Simulation summary

At the DD-r²SCAN level, La substituting for Al next to C substituting for Al (La_Al–C_Al) in alpha-aluminum(III) oxide (R-3c, no. 167) (charge-state-specific ground-state geometry) (remark: the supercell may bias an open shell's anisotropy; not checked against measurements) shows a biaxial strain coefficient of the formation energy, (001) plane, tensile strain positive, charge state q = 0 of -740 meV/%, a strain sensitivity of the defect formation energy under [100] uniaxial tensile stress, signed minimum over orientations (q = 0) of -368 meV/% and a strain derivative of the defect formation energy for uniaxial stress along [100] (tensile strain positive), charge state 0, maximum over defect orientations of -190 meV/%.

According to HSE06, Mg substituting for Ga next to Fe substituting for Ga (Mg_Ga–Fe_Ga) in beta-gallium sesquioxide (C2/m, no. 12) (charge-state-specific ground-state geometry) (remark: the supercell may bias an open shell's anisotropy; not checked against measurements) has a gradient of formation energy against tensile biaxial strain, (001) plane, charge -1, p-type limit (EF at VBM) of -80 meV/% and a slope of defect formation energy vs. tensile strain, uniaxial stress along [100], charge -1, Fermi level at the valence band edge of -24 meV/%.

At the DD-r²SCAN level, Ga substituting for In (Ga_In) in cubic diindium trioxide (charge-state-specific ground-state geometry) (remark: the supercell may bias an open shell's anisotropy; not checked against measurements) shows a lowest (most negative or least positive) strain derivative of the formation energy among defect orientations, (001) biaxial tension, charge state +1, Fermi level at the valence band maximum of 35 meV/%, a largest (most positive) strain derivative of the formation energy among defect orientations, (001) biaxial tension, charge state +1, Fermi level at the valence band maximum of 108 meV/%, a minimum ∂E_form/∂ε over orientations, uniaxial tension along [110] with lateral relaxation, charge state +1, Fermi level at Ev of 10 meV/% and a formation energy change per unit tensile strain under [110] uniaxial stress, highest value over orientations, q = +1, EF at the valence band maximum of 38 meV/%.

According to HSEsol, Sc on Ge's site in rutile GeO2 (P42/mnm) (in its lowest form at each charge) (remark: the supercell may bias an open shell's anisotropy; not checked against measurements) has a biaxial strain coefficient of the formation energy, (001) plane, tensile strain positive, charge state q = 0 of -166 meV/% and a slope of defect formation energy vs. axial tensile strain, uniaxial stress in the [100] direction, q = 0 of -43 meV/%.

According to HSE06, Fe on Si's site in beta-Si3N4 (P63/m) (in its lowest form at each charge) (remark: the supercell may bias an open shell's anisotropy; not checked against measurements) has a gradient of formation energy against tensile biaxial strain, (001) plane, charge -1, p-type limit (EF at VBM) of -167 meV/%, a minimum ∂E_form/∂ε over orientations, uniaxial tension along [100] with lateral relaxation, charge state -1, Fermi level at Ev of -71 meV/% and a formation energy change per unit tensile strain under [100] uniaxial stress, highest value over orientations, q = -1, EF at the valence band maximum of -21 meV/%.

According to DD-r²SCAN, a F interstitial defect next to Zr substituting for Si (F_i–Zr_Si) in α-quartz silicon(IV) oxide (charge-state-specific ground-state geometry) (remark: the supercell may bias an open shell's anisotropy; not checked against measurements) has a biaxial strain coefficient of the formation energy, (001) plane, tensile strain positive, charge state q = 0 of -104 meV/%, a strain sensitivity of the defect formation energy under [100] uniaxial tensile stress, signed minimum over orientations (q = 0) of -87 meV/% and a strain derivative of the defect formation energy for uniaxial stress along [100] (tensile strain positive), charge state 0, maximum over defect orientations of -5 meV/%.

According to DD-r²SCAN, Lu on Hf's site next to Ti on Hf's site in monoclinic HfO2 (P21/c) (in its lowest form at each charge) (remark: the supercell may bias an open shell's anisotropy; not checked against measurements) has a gradient of formation energy against tensile biaxial strain, (001) plane, charge +1, p-type limit (EF at VBM) of -42 meV/% and a slope of defect formation energy vs. tensile strain, uniaxial stress along [100], charge +1, Fermi level at the valence band edge of -11 meV/%.

At the HSEsol level, a H interstitial defect next to Y substituting for Hf (H_i–Y_Hf) in zircon-type hafnium(IV) silicate (charge-state-specific ground-state geometry) (remark: the supercell may bias an open shell's anisotropy; not checked against measurements) shows a gradient of formation energy against tensile biaxial strain, (001) plane, charge +1, p-type limit (EF at VBM) of -193 meV/%, a minimum ∂E_form/∂ε over orientations, uniaxial tension along [100] with lateral relaxation, charge state +1, Fermi level at Ev of -115 meV/% and a formation energy change per unit tensile strain under [100] uniaxial stress, highest value over orientations, q = +1, EF at the valence band maximum of -68 meV/%.

At the DD-r²SCAN level, Zn on Sn's site next to a vacancy of O in rutile SnO2 (P42/mnm) (in its lowest form at each charge) (remark: the supercell may bias an open shell's anisotropy; not checked against measurements) shows a gradient of formation energy against tensile biaxial strain, (001) plane, charge +1, p-type limit (EF at VBM) of -33 meV/%, a minimum ∂E_form/∂ε over orientations, uniaxial tension along [100] with lateral relaxation, charge state +1, Fermi level at Ev of -10 meV/% and a formation energy change per unit tensile strain under [100] uniaxial stress, highest value over orientations, q = +1, EF at the valence band maximum of -4 meV/%.

At the DD-r²SCAN level, La on Zr's site next to Y on Zr's site in ZrSiO4 (I41/amd) (in its lowest form at each charge) (remark: the supercell may bias an open shell's anisotropy; not checked against measurements) shows a biaxial strain coefficient of the formation energy, (001) plane, tensile strain positive, charge state q = 0 of -441 meV/%, a strain sensitivity of the defect formation energy under [100] uniaxial tensile stress, signed minimum over orientations (q = 0) of -210 meV/% and a strain derivative of the defect formation energy for uniaxial stress along [100] (tensile strain positive), charge state 0, maximum over defect orientations of -210 meV/%.

At the HSE06 level, Al on Mg's site next to N on O's site in MgO (Fm-3m) (in its lowest form at each charge) (remark: the pair may not be bound; the supercell may bias an open shell's anisotropy; not checked against measurements) shows a lowest (most negative or least positive) strain derivative of the formation energy among defect orientations, (001) biaxial tension, charge state +2, Fermi level at the valence band maximum of -57 meV/%, a largest (most positive) strain derivative of the formation energy among defect orientations, (001) biaxial tension, charge state +2, Fermi level at the valence band maximum of -30 meV/%, a minimum ∂E_form/∂ε over orientations, uniaxial tension along [110] with lateral relaxation, charge state +2, Fermi level at Ev of -27 meV/% and a formation energy change per unit tensile strain under [110] uniaxial stress, highest value over orientations, q = +2, EF at the valence band maximum of -14 meV/%.

At the DD-r²SCAN level, W substituting for Hf next to Ga substituting for Hf (W_Hf–Ga_Hf) in ordered Hf0.5Zr0.5O2 (Pc, no. 7) (ordered phase of the alloy, minimum-energy defect configuration at each q) (remark: the supercell may bias an open shell's anisotropy; not checked against measurements) shows a gradient of formation energy against tensile biaxial strain, (001) plane, charge -1, p-type limit (EF at VBM) of 58 meV/% and a slope of defect formation energy vs. tensile strain, uniaxial stress along [100], charge -1, Fermi level at the valence band edge of 21 meV/%.